Simulation summary

When a (001)-oriented Co5Pt2 surface (space group C2/m, monoclinic) (17.1-Å-thick slab) is calculated with HSEsol, the density of states within about 0.2 eV of the Fermi level is 0.300 states/eV per atom, the spin polarisation near the Fermi level is -23.85 % and the largest spin moment on one atom is 2.350 μB.
When Zn at the As position (Zn_As) in BaRh2SnAs (space group I4mm, tetragonal) (1/5 substitution) is calculated with BEEF-vdW (remark: doubtful: it includes the strain energy of another functional's geometry), the substitution energy is 1.00 eV.
We ran r2SCAN on NbW3Mo6 (space group P21/m) and found that its volume is 15.9 Å³ per atom.
When Pd at the Au position (Pd_Au) in Au12Ge (space group Im-3, cubic) (1/24 substitution) is calculated with HSE12s (remark: doubtful), the density of states within about 0.4 eV of the Fermi level is 0.302 states/eV per atom.